- (10-10)-oriented trigonal Cd2ZnBe3Se3Te3 surface (#157), d_slab = 6.1 Å: PBEsol+D3(BJ) electron affinity 3.55 eV
- Cr5Te4Se4 (C2/m), I substituting for Te, 1 in 8: DFT-PBEsol unit-cell edge length a 12.01 Å, cell length b 7.501 Å, c lattice constant 8.254 Å, ⟨d⟩ from the doped site to its 4 NNs 2.785 Å, ΔV/V (per-atom volumes) 1.587 %
- (110)-oriented tetragonal CaSr2 surface (#139), d_slab = 11.6 Å: AM05 average DOS within approximately ±0.2 eV of the Fermi level 1.256 states/eV per atom
- monoclinic Cu5Rh (#6): DFT-r2SCAN cell volume per atom 12.0 Å³/atom
- (110)-oriented tetragonal Al4CuIr3 surface (#123), d_slab = 10.5 Å: DFT-r2SCAN (remark: doubtful) average DOS within approximately ±0.2 eV of the Fermi level 0.349 states/eV per atom
- LaAgCdP2 (P3m1), Ni substituting for Ag, 1 in 9: DFT-r2SCAN total magnetization of the cell 1 Bohr magnetons, largest single-site spin moment (m_max) 0.600 Bohr magnetons
- tetragonal AgPd3Ba2Sb4 (#115), neutral interstitial H, vs. pure elements, 30 atoms/cell: DFT-r2SCAN formation energy 0.29 eV
- tetragonal Ni2MoSi2 (#127), As incorporated on the Si sublattice, sublattice concentration 1/12: DFT-HSE06 average DOS within approximately ±0.4 eV of the Fermi level 0.181 states/eV per atom
- hexagonal Ni4CaB (#191), Ga incorporated on the B sublattice, sublattice concentration 1/6: r2SCAN+SOC ΔE_sub 1.26 eV
- tetragonal GaAgSr2 (#123): DFT-r2SCAN average DOS within approximately ±0.2 eV of the Fermi level 0.711 states/eV per atom
- Sr2OTe (Cmcm), (110) surface, 8.1 Å film: DFT-HSE06 mean nearest-neighbour distance 2.503 Å, film thickness t from the outermost nuclear positions 6.988 Å, closest atom–atom distance 2.164 Å
- W3MoSe4Te4 (P-6m2), neutral Se-on-Mo antisite, 48-atom cell: r2SCAN+rVV10 calculated occupied-unoccupied gap 0.000 eV, calculated largest spacing between adjacent energy levels near the Fermi level 0.211 eV
- L10 CoPt (P4/mmm), In substituting for Pt, 25% In: DFT (LDA) average DOS within approximately ±0.4 eV of the Fermi level 1.384 states/eV per atom, electron spin polarization in an energy window around EF -61.58 %, total magnetization of the cell 7.037 Bohr magnetons, largest single-site spin moment (m_max) 1.586 Bohr magnetons
- Ti2RuNiGe2 (Pmn21): DFT-r2SCAN cell volume per atom 14.5 Å³/atom
- Pt3Al (P4/mbm), Sc substituting for Al, 1 in 8: vdW-DF-C09 average DOS within approximately ±0.4 eV of the Fermi level 0.587 states/eV per atom
- monoclinic ordered Mg1.5Cd0.5SnO4 (#6): DFT-PBEsol G_VRH 68.37 GPa, Young's modulus (Voigt–Reuss–Hill average) 173.3 GPa, ω_max(Γ) of the simulation cell 663.4 cm-1, E_mix (ref. Cd2SnO4 and Mg2SnO4, both Pbam) 18.85 meV/atom, Poisson's ratio (Voigt–Reuss–Hill average) 0.267, longitudinal wave velocity of the polycrystalline aggregate 6.189 km/s
- orthorhombic ordered Ge0.5Sn0.25Si0.25O2 (#44): DFT-PBEsol static dielectric constant 15.3
- Mo3Se3I (R-3), neutral Mo interstitial, 28-atom cell: OFR2 (remark: doubtful: the average over energy may be far from the value at the Fermi level itself, and can even change the other way) average DOS within approximately ±0.4 eV of the Fermi level 0.355 states/eV per atom
- (10-10)-oriented trigonal Zn2Au2MgBa surface (#164), d_slab = 11.7 Å: DFT-PBEsol (remark: doubtful) average DOS within approximately ±0.2 eV of the Fermi level 0.420 states/eV per atom
- BaCa (P4/nmm), (101) surface, 8.3 Å film: DFT-HSE06 calculated bandgap 0.00 eV
- (110)-oriented tetragonal PdCo3Fe4 surface (#141), d_slab = 6.1 Å: EAM (force field) γ_surf 1.70 J/m^2
- (110)-oriented tetragonal AlIn2Zr3 surface (#123), d_slab = 4.4 Å: DFT-HSE06 work function φ 3.69 eV
- W5Mo3 (Pmm2), neutral O interstitial, 32-atom cell: DFT-HSE06 average DOS within approximately ±0.4 eV of the Fermi level 0.395 states/eV per atom
- Sn3GeSSe7 (Cm): r2SCAN+D3(BJ) calculated Eg (direct) 0.787 eV